Simulation summary

[optB88-vdW//rev-vdW-DF2] surface step CH3C(O)O* + O* → CH2C(O)O* + OH* on the (111) face of rhodium (remark: the same calculation in rev-vdW-DF2 missed its lab check): activation barrier from the separately adsorbed reactants = 1.81 eV
[transition-state theory on optB88-vdW//r²SCAN+rVV10] pristine Ru(0001), tricarbonyl(trimethylenemethane)ruthenium adsorbed on a full inhibitor layer of butanethiol (bound by BuSH → C4H9S* + ½ H2; 5.7 per nm²), supercell area of 1.57 nm² (remark: not checked against measurements; with estimated vibrations): log10 of the rate constant of molecular desorption in s⁻¹ (150 °C) = 12.9
[DFT-PBEsol] polar orthorhombic (Pca21) Hf0.25Zr0.75O2 with Sr on 3.12% of the cation sites and compensating vacancies on 1.56% of the O sites, unstressed, one Zr24Hf7SrO63 special quasi-random structure, single-domain, long axis labelled 1, positive 3 along the polarization relative to the fluorite parent phase (remark: not checked against measurements): elastic constant C44 = 80 GPa, elastic constant C55 = 78 GPa, elastic constant C66 = 110 GPa
[LAK on r²SCAN geometries] In-Ga-Zn oxide (amorphous, 1:1:2 metal atomic ratio), Zn atom (bonded to 4 O; 3.63 Å from the defect) at interstitial H (charge -1; as a hydroxyl; nearest metals Ga at 2.5 Å, Zn at 2.8 Å, In at 2.9 Å, Ga at 3.0 Å and Zn at 3.3 Å) (remark: such values missed their lab check; a learned potential made the glass; metals trap two of the electrons, and in HSE06 such forms are almost never as stable as charge +1; includes a lasting rearrangement of the glass): quadrupole coupling C_Q of ⁶⁷Zn = 27.0 MHz
[CCSD(T) with measured sublimation enthalpies] reaction Zn(C2H5)2(g) + MoO2Br2(g) → Mo(s) + ZnBr2(g) + C2H6(g) + 2 CO(g) + 2 H2(g): reaction enthalpy at 298 K = -0.18 eV
[B2GP-PLYP-D3(BJ)//ωB97X-D3(BJ)] gas-phase dissociative electron attachment e⁻ + Et2O → CH3CHOCH2CH3 + H⁻, parent molecule: diethyl ether (remark: not checked against measurements): thermochemical threshold energy at 0 K = 3.41 eV
[r²SCAN on HSE06 geometries] alpha-quartz SiO2, boron atom occupying a silicon lattice site, charge 0, spin 1/2, about C1 symmetry, nucleus: Si with 4 O at 1.61 to 1.62 Å, 4.18 Å from the atom with the most spin (remark: the isotropic part lacks core polarization): isotropic ²⁹Si hyperfine coupling a = 1.36 MHz, axial ²⁹Si hyperfine coupling b (A∥ = a + 2b) = -0.17 MHz
[DFT-HSE06] N_S point defect in suspended monolayer 1T-SnS2 (remark: a lower bound, as the guest's own compounds aren't counted; not checked against measurements): formation energy when neutral (Sn-rich, with N from N2 gas) = 2.32 eV, formation energy when neutral (S-rich, with N from N2 gas) = 3.00 eV
[transition-state theory with Eckart tunneling on ωB97M-V//ωB97X-D3(BJ)] Ga(CH3)3 + OH → Ga(CH2)(CH3)2 + H2O (abstraction, gas phase) (remark: in ωB97M-V at 300 °C it's limited by collisions, so only an upper bound; overstated, as the saddle lies below the reactants): log10 of the reaction probability per collision (100 °C, high-pressure limit) = 0.0, log10 of the reaction probability per collision (200 °C, high-pressure limit) = 0.0, log10 of the reaction probability per collision (300 °C, high-pressure limit) = -0.1, log10 of the reaction probability per collision (400 °C, high-pressure limit) = -0.3
[rev-vdW-DF2//r²SCAN+rVV10] Si(100)-(2×1):H with one H on each dimer atom, etch step H2O2(g) → H2O (near the surface, with no covalent bond to it) + O (on the site's own Si and its neighbour Ge), with the surface's Si-Ge (the named bond) parted (the first reaction of H2O2 near the Si-Ge dimer bond of (*Ge)2(*GeH)SiH; Ge in place of three of the site's Si neighbours), cell area 1.18 nm² (remark: r2SCAN+rVV10 missed its lab check on barriers; another bond may react more easily): activation barrier (from the adsorbed state) = 0.51 eV, transition-state energy (relative to the separated reactants) = 0.30 eV, reverse barrier = 4.76 eV, overall barrier (largest rise from any state to a later one) = 0.51 eV
[DFT-HSE06] Ca-doped wurtzite Al0.75Sc0.25N with 18.8% cation substitution and compensating N vacancies on 6.25% of N sites, zero stress, one Al27Sc12Ca9N45 special quasirandom structure (SQS) (remark: this method missed its lab check): calculated band gap (counting any defect levels) = 2.34 eV
[DFT (LDA)] bilayer of α-In2Se3 (fourfold side down) on α-In2Se3 (fourfold side up) in AcBbA CbBaC stacking, stacking sequence read from the bottom up, capital letters denote anions (remark: not checked against measurements): valence band maximum relative to the vacuum above = -6.477 eV, conduction band minimum relative to the vacuum above = -6.018 eV
[r²SCAN+rVV10] non-crystalline Hf2Si2O5N2, reaction Si-O + HF → Si-F + H-O of one molecule with one Si-O bond, scissile bond of 1.62 Å chosen to give a low-energy transition structure, attacked Si center bearing 3 O and 1 N, departing O 2-fold coordinated by Si with a bond angle of 132° (remark: a learned potential made the glass; other bonds change too; the molecule splits at another bond first; the attacked bond doesn't fully break): zero-point correction to the reaction energy (from the free gas and the empty glass) = 0.10 eV
[DFT-HSE06] bixbyite In2O3, complex formed by a native oxygen interstitial and hydrogen at an interstitial site, minimum-energy configuration at every charge state (remark: not checked against measurements): transition level above the valence band top at a hydrostatic volume change of -1.5% (+1/-1) = 1.903 eV, transition level above the valence band top at a hydrostatic volume change of +1.5% (+1/-1) = 1.895 eV, transition level above the valence band top at -2% biaxial strain in the (001) plane in the most favourable orientation (+1/-1) = 1.929 eV, transition level above the valence band top at +2% biaxial strain in the (001) plane in the most favourable orientation (+1/-1) = 1.916 eV, transition level above the valence band top at -1% strain under uniaxial stress along [110] in the most favourable orientation (+1/-1) = 1.889 eV, transition level above the valence band top at +1% strain under uniaxial stress along [110] in the most favourable orientation (+1/-1) = 1.891 eV
[r²SCAN+rVV10 on rev-vdW-DF2 geometries] bare monoclinic WO3(001) substrate, ordered monolayer of the carboxylic acid C9H18O2 (R-COOH → RCOO* + H*, R = octyl, H* on a surface anion), 1-molecule cell, 1.84 molecules/nm² (remark: this kind of calculation missed its lab check; such changes were mostly too negative; protons moved, so the layer isn't quite the equation's product): change in work function on coating (the step in the vacuum level, with no band bending) = -1.31 eV
[rev-vdW-DF2 with HSE06 band edges] wurtzite AlN, arsenic atom occupying a nitrogen lattice site, chemical potentials referenced to the elemental phases (remark: not checked against measurements): formation energy with Fermi level in mid gap = 5.76 eV, most stable charge with Fermi level in mid gap = 0.00 e
[DFT-HSE06] oxygen vacancy (V_O) close to the interface between amorphous Al2O3 and amorphous In3GaZn2O8, 0.1 Å from interface 1 in a-In3GaZn2O8, coordinated by 1 Al, 1 Ga and 1 In (remark: one site in one model; one charge is only metastable; the glass itself may hold the carrier; a lower structure may be missing; this method missed its lab check): transition level above valence band of amorphous In3GaZn2O8 (+2/0) = 3.05 eV, transition level below conduction band of amorphous In3GaZn2O8 (+2/0) = -0.79 eV, transition level above valence band of amorphous Al2O3 (+2/0) = 2.87 eV, transition level below conduction band of amorphous Al2O3 (+2/0) = 2.56 eV
[one-shot HSE06 on r²SCAN+rVV10 orbitals and geometries] free-standing (101) slab of tetragonal (P42/nmc) HfO2 with 6 cation layers, indexed on a 3.6 × 3.6 × 5.2 Å cell, 1×2 cell, bare, doped with 2 Y for Hf and 1 O vacancy per 89 Å² cell, dopants in the outermost cation layer (remark: the same calculation in r2SCAN+rVV10 missed its lab check; the doped film is only metastable; the doped film is only metastable with the dopants in the middle): segregation energy from the film's middle (negative if favorable) = -0.800 eV per Y
[DFT-r2SCAN] a-InGaZnO4 cooled at a rate of 270 × 10¹² K/s, H atom (neighbours Ga at 1.59 Å (which has 4 O); nearest O at 2.41 and 2.46 Å) at interstitial H (charge -1; as H on metal; nearest metals Ga at 1.6 Å, Zn at 2.3 Å, Zn at 2.5 Å, In at 3.1 Å and Ga at 3.1 Å) (remark: such values missed their lab check, which had only other elements; a learned potential made the glass; usually not the lowest form at this charge): quadrupole coupling C_Q of ²H = 0.067 MHz, field-gradient asymmetry η = 0.05
[RPBE] interstitial O at the metastable form of the coincidence interface of Al3Sc(111) with N-terminated wurtzite AlN(000-1), one solute atom per 1.16 nm², with AlN strained 3.2% and 3.2% to fit a 4:13 surface-cell match at 13.9° rotation (remark: not checked against measurements; an idealized interface, with no sites tried inside the AlN; the clean interface may be only metastable): segregation energy from an interstitial site in bulk Al3Sc (negative if bound) (most stable site) = -1.89 eV
[rev-vdW-DF2] surface decomposition of SiBr2* to SiBr* + Br* on the Si termination of tetragonal-phase MoSi2(112): Br-Si distance in the transition state (breaking bond) = 2.45 Å, magnitude of the transition state's imaginary frequency (rigid slab) = 29 cm-1, net Bader charge on the adsorbate in the transition state = -0.33 e, zero-point correction to the forward barrier = -0.01 eV
[r²SCAN+rVV10] pristine Cu(111), reaction [C4H9S]* + Ru(tmm)(CO)3 → [C4H9S]Ru(tmm)(CO)2* + CO (Ru(tmm)(CO)3 = tricarbonyl(trimethylenemethane)ruthenium) at a full inhibitor layer of diethyl sulfide (bound by Et2S → C4H9S* + ½ H2; 2.7 per nm²), supercell area of 1.48 nm² (remark: not checked against measurements; the separated products may be too high): reaction energy (from the separated reactants to the separated products) = 0.75 eV
[DFT-r2SCAN] PtSi in Pnma, No. 62, freestanding NW (wire axis ∥ [100], D = 0.74 nm), 16-atom Pt8Si8 repeat unit: share of the bulk's bonds lost in the ideal cut (bonds of up to 2.9 Å) = 28 %, share of undercoordinated atoms in the ideal cut = 75 %
[DFT-HSE06] H_i in an a-Al2O3 stack between TiN(001) electrodes with 5.2 O/nm² in excess, 2.5 angstrom from the electrode's outer atomic plane at interface no. 1, 8.6×10¹³ per square centimetre (remark: one site in one model; not checked against measurements): formation energy at the electrode's Fermi level (against H2 molecules) = -0.24 eV
[r²SCAN with HSE06 band edges] α-Al2O3 in R-3c, No. 167, arsenic at an interstitial site, best-case growth conditions for incorporation, μ_As = 0 eV with the elemental standard state as zero (remark: a lower state may be missing; the guest may have taken a host atom's site; an unsure finite-size correction; not checked against measurements): formation energy with Fermi level at valence band top (charge +5) = -6.03 eV
[ωB97M-V/C-PCM//B3LYP-D4] NH4⁺-assisted cleavage by F⁻ of the Si–Ge bond in a Si(GeH3)(OH)2-GeH3 cluster representing SiGe in water, associative mechanism, 3 additional explicit waters, preformed etchant complex at 1 mol/L (remark: this method missed its lab check; ωB97M-V's barriers for Ge and SiGe are far above those from measured etch rates): Gibbs energy barrier at 25 °C (largest rise from the reactants or any minimum reached first) = 30.9 kJ/mol, log10 of the Eyring rate per bond in s⁻¹ (25 °C, 1 mol/L of preassociated etchant) = 7.4
[r²SCAN with spin–orbit coupling + Boltzmann transport with a constant mean free path] OsLaSi3 in I4mm, No. 107, after r2SCAN structural relaxation (remark: not checked against measurements): transverse orbital magnetoresistance Δρ/ρ (averaged over three axes, with field times mean free path at 100 T nm) = 0.63 %, transverse orbital magnetoresistance Δρ/ρ (averaged over three axes, with field times mean free path at 1000 T nm) = 24 %, longitudinal orbital magnetoresistance Δρ/ρ (averaged over three axes, with field times mean free path at 100 T nm) = 0.21 %, longitudinal orbital magnetoresistance Δρ/ρ (averaged over three axes, with field times mean free path at 1000 T nm) = 6.6 %
[ωB97M-V//ωB97X-D3(BJ)] the gas-phase dissociation CBr2⁺ → CBr⁺ + Br (remark: not checked against measurements): dissociation energy at 0 K = 2.51 eV
[DFT-r2SCAN] ZrN in Fm-3m, No. 225, molybdenum hopping between interstitial positions (remark: not checked against measurements): migration barrier (in all three dimensions) = 1.44 eV, solution energy at the highest saddle (against bulk Mo) = 11.17 eV
[r²SCAN-D4//ωB97X-D3(BJ)] the gas-phase dissociative electron attachment e⁻ + Mo(NMe2)3 → Mo(NMe2)2 + NMe2⁻ (remark: not checked against measurements): thermochemical threshold energy at 0 K = 2.56 eV
[rev-vdW-DF2] CoH(PF3)2 on Co(0001) (remark: some starts fell apart, so it may be short-lived): net Bader charge on the adsorbate = -0.46 e, work function change on adsorption (one adsorbate per 0.85 nm²) = 0.38 eV, highest harmonic wavenumber of the adsorbate = 991 cm-1
[a collision-limit estimate on CCSD(T)//PBE0-D3(BJ)] gas-phase reaction Li(C5Me5) → Li + C5Me5 (remark: not checked against measurements): log10 of an upper bound on the high-pressure rate constant in s⁻¹ (200 °C) = -16.1, log10 of an upper bound on the high-pressure rate constant in s⁻¹ (300 °C) = -10.1, log10 of an upper bound on the high-pressure rate constant in s⁻¹ (400 °C) = -6.0